First-principles data

DFT-r2SCAN run on Cr2SeS2 (space group C2/c) finished: energy of formation = -1.0 eV/atom
DFT-HSE06 run on Li3SbTe3 (space group R3m) finished: energy of formation = -0.7 eV/atom
DFT-PBE run on LuOs3B2 (space group P6/mmm) finished: energy of formation = -0.3 eV/atom
r²SCAN+rVV10 run on Li2SbAsTe4 (space group R-3m) finished: energy of formation = -0.4 eV/atom
DFT-r2SCAN run on TaSeS (space group R3m) finished: energy of formation = -1.1 eV/atom
DFT-r2SCAN run on BaOs4Sb12 skutterudite finished: energy of formation = -0.2 eV/atom
DFT-PBEsol run on CaZrTa2N4 (space group P-3m1) finished: energy of formation = -1.5 eV/atom
rev-vdW-DF2 run on PbSnSeS (space group P4mm) finished: energy of formation = -0.5 eV/atom
r²SCAN+rVV10 run on sodium phosphorodithioate (Na3PO2S2) (space group Fmm2) finished: energy of formation = -1.7 eV/atom
DFT-r2SCAN run on CaPdAs (space group Pnma) finished: energy of formation = -1.0 eV/atom
DFT-PBE run on NiPd2Be2 (space group I4/mmm) finished: energy of formation = -0.5 eV/atom
DFT-PBEsol run on BaPt2Al2 (space group P4/nmm) finished: energy of formation = -0.9 eV/atom
DFT-r2SCAN run on LiClF2 (space group C2) finished: energy of formation = -1.7 eV/atom
DFT-r2SCAN run on Ni6SnTe2 (space group I4mm) finished: energy of formation = -0.1 eV/atom
DFT-r2SCAN run on Na3Dy2(BO3)3 (space group Amm2) finished: energy of formation = -2.9 eV/atom
DFT-r2SCAN run on SmPt3B (space group P4mm) finished: energy of formation = -1.0 eV/atom
rev-vdW-DF2 run on MgGa2Te4 (space group I-4) finished: energy of formation = -0.5 eV/atom
DFT-r2SCAN run on NaAg2 (space group Fd-3m) finished: energy of formation = -0.1 eV/atom
DFT-PBEsol run on La4Pt3 (space group I-43d) finished: energy of formation = -1.0 eV/atom
DFT-r2SCAN run on Ti3Rh4 (space group R-3) finished: energy of formation = -0.8 eV/atom
r²SCAN+rVV10 run on NaClO2 (space group C2/c) finished: energy of formation = -0.8 eV/atom; vs experiment: formation enthalpy -307 kJ/mol, or -0.795 eV/atom (298.15 K)
vdW-DF3-opt2 run on geikielite (MgTiO3) (space group R-3) finished: energy of formation = -3.2 eV/atom; vs experiment: formation enthalpy -1571.1 kJ/mol (298 K)
r²SCAN+D4 run on LiCd2BrCl4 (space group R3m) finished: energy of formation = -1.5 eV/atom
DFT-PBEsol run on LaN2 (space group Immm) finished: energy of formation = -0.9 eV/atom